Simulation summary

r2SCAN meta-GGA gives neutral antisite As on the Sb sublattice (As_Sb) (site 3 of 5) in In2Al6As3Sb5 in R3m, No. 160 (48-site supercell, all Δμ = 0 relative to the elemental phases) (remark: doubtful: it includes the strain energy of another functional's geometry) an E_f of -0.59 eV.
r2SCAN meta-GGA predicts that Ir substituting for Co (site 1 of 2) in Co3C2Se2O10 in C2/m (1 in 6) has a total magnetic moment per cell of 14 Bohr magnetons and a highest spin moment of any atom of 2.626 Bohr magnetons.
DFT (PBEsol) predicts that C15 PuPt2 has a DOS within ~0.4 eV of EF of 2.228 states/eV per atom, an electron spin polarization in an energy window around EF of 79.44 % and a highest spin moment of any atom of 4.966 Bohr magnetons.
r2SCAN+D3(BJ) gives the K2YO6I(110) surface in Fm-3m, No. 225 (8.7-Å-thick slab) a γ_surf of 1.51 J/m².
DFT (PBEsol) gives Sr2LaNbN4 (strontium lanthanum niobium nitride) in Pmn21, No. 31 a calculated largest energy gap near the Fermi level of 1.720 eV and a calculated occupied-unoccupied gap of 1.720 eV.
r2SCAN meta-GGA gives the intermetallic Mg3Sc4Ru(110) surface in P4/mmm, No. 123 (9.1-Å-thick slab) a γ_surf of 1.31 J/m².
r2SCAN meta-GGA gives In substituting for Cd (site 1 of 3) in Cd3ZnTe4 in Pm (1 in 12) a cell parameter a of 7.504 angstrom, a length of lattice vector b of 4.551 angstrom, a c-axis lattice parameter of 7.938 angstrom, an average bond length at the dopant site (4 nearest neighbors) of 2.920 angstrom and a change in cell volume per atom of 1.167 %.
r2SCAN meta-GGA gives a neutral Cd vacancy (V_Cd) (site 2 of 2) in Cd2HgZnS4 (cadmium mercury zinc sulfide) in P1, No. 1 (32-site supercell, all Δμ = 0 relative to the elemental phases) an E_f of 4.31 eV.
PET-OMat-S (machine-learned potential) gives substitutional In on the Au site (In_Au) in intermetallic BaMgAu2Ga in I-4m2, No. 119 (substitution level 1/10) an energy of substitution of 0.83 eV.
r2SCAN+D3(BJ) gives substitutional P on the O site (P_O) (site 2 of 2) in La3BiO6 (lanthanum bismuth oxide) in R-3, No. 148 (substitution level 1/24) (remark: doubtful: it includes the strain energy of another functional's geometry) an energy of substitution of 4.97 eV.
r2SCAN+SOC gives a neutral Sc vacancy (V_Sc) (3-fold site) in Sc3P2Bi in P63/mmc, No. 194 (36-site supercell, all Δμ = 0 relative to the elemental phases) an E_f of 3.59 eV.
SCAN+rVV10 predicts that a neutral Ag vacancy (V_Ag) (4-fold site) in Ag5InF8 (silver indium fluoride) in I-4, No. 82 (28-site supercell, all Δμ = 0 relative to the elemental phases) (remark: doubtful: it includes the strain energy of another functional's geometry) has an E_f of 1.06 eV.
sX-LDA gives the (001) surface of MgCuP in P4/nmm (12.2 Å film) (remark: doubtful: it includes the strain energy of another functional's geometry) a γ_surf of 0.88 J/m².
DFT (PBEsol) gives MnGe2 (manganese germanide) in Fmmm, No. 69 a cell volume per atom of 13.4 Å3/atom.
HSE06 hybrid DFT predicts that substitutional Rh on the Ag site (Rh_Ag) in α′-Ag3In in Pm-3m, No. 221 (substitution level 1/24) (remark: doubtful: the average over energy may be far from the value at the Fermi level itself, and can even change the other way) has a DOS within ~0.4 eV of EF of 0.290 states/eV per atom.
HSE12s gives neutral interstitial O (O_i) in intermetallic Mg5Zn in P4/mmm, No. 123 (simulation box of 54 atoms) a DOS within ~0.4 eV of EF of 0.344 states/eV per atom.
DFT (PBEsol) gives the (10-10) surface of Mg5Y in R32 (4.8 Å film) a DOS within ~0.2 eV of EF of 0.884 states/eV per atom.
DFT-LDA gives K substituting for Sr (site 2 of 2) in BaSr2Cu in R3m (1 in 14) a DOS within ~0.4 eV of EF of 1.058 states/eV per atom.
DFT-LDA predicts that a neutral Li interstitial in TiSn3S6Se2 in P3m1 (36-atom cell, from the pure elements) (remark: doubtful: it includes the strain energy of another functional's geometry) has an E_f of -2.25 eV.
PBEsol+D3(BJ) predicts that AuAlSeS in Cm, No. 8 has a calculated Eg of 1.21 eV.
AM05 predicts that substitutional Zn on the Fe site (Zn_Fe) in Mg2Fe3P (magnesium iron phosphide) in R-3m, No. 166 (substitution level 1/12) (remark: not the ground state) has a DOS within ~0.4 eV of EF of 0.792 states/eV per atom, an electron spin polarization in an energy window around EF of -38.56 %, a total magnetic moment per cell of 18.49 Bohr magnetons and a highest spin moment of any atom of 1.878 Bohr magnetons.
HSE06 hybrid DFT gives Ca2Au4SO7 in P1, No. 1 (intermediate defect pair) a cell parameter a of 6.709 angstrom, a length of lattice vector b of 6.761 angstrom, a c-axis lattice parameter of 8.864 angstrom and a closest separation of the S atom pair of 3.345 angstrom.
BLYP predicts that a (001) film of RbTiSe2 (about 8 Å thick (on the ordered crystal's own axes), with Te for the outermost Se) has an electron affinity χ of 3.81 eV.
r2SCAN+SOC predicts that the (010) surface plane of Y7Pt2Se2 (yttrium platinum selenide) in Imm2, No. 44 (22.6-Å-thick slab) has a calculated Eg of 0.00 eV.